Simulation summary

| crystal | space group | case | measured | functional | result |
|---|---|---|---|---|---|
| Ti₂N₂O | Cmc2₁ | -1.5% uniaxial strain along [100] | - | PET-OMat-S (machine-learned potential) | average volume per atom 16.5 Å3/atom |
| PbSiC2 | P3m1 | -1.5% biaxial strain in the (10-10) plane | - | PBE | wavenumber of the lowest-lying optical phonon at the Brillouin zone centre (negative if imaginary) 134.3 cm-1 |
| ZrTi6PtSi8 | Pm | - | - | r²SCAN | shortest Pt–neighbor distance in the first coordination shell 2.458 Å; d_max from Pt to its first coordination shell 2.929 Å |
| WMoSe₃Te | P3m1 | - | - | HSE06 | calculated Eg 1.12 eV |
| Li₂PdSb | F4̄3m | - | - | PBEsol | average volume per atom 15.6 Å3/atom |
| cesium aluminum hydride | I4̄m2 | - | - | HSE06@PBE | calculated Eg 5.59 eV |
| Li₂FeO₂F | P3̄m1 | - | - | PBE+U | magnetic moment 0.83 μB/atom |
| CsLiO | Cmcm | - | - | PBEsol | static k value 10.3 |
| WP | P-6m2 | at 2.5 GPa | WP (B31, Pnma) at ambient pressure: band gap 0 eV (a metal, no gap) | TPSS | calculated Eg 0.00 eV |
| yttrium scandate | P3m1 | - | YScO3 (amorphous): band gap 6.0 eV (film) | GW (G₀W₀@PBE) | calculated Eg 5.56 eV |
| Cd2ZnS2Se | Imm2 | -2.4% biaxial strain in the (010) plane, other dimensions held | - | PET-OMAD-S (machine-learned potential) | E_strained − E_unstrained 12.53 meV/atom; avg. in-plane stress (+ = tension) -3.671 GPa |
| In₅P₂As₃ | R3m | - | - | SevenNet-l3i5+D3(BJ) (machine-learned potential) | heat of formation -0.18 eV atom⁻¹ |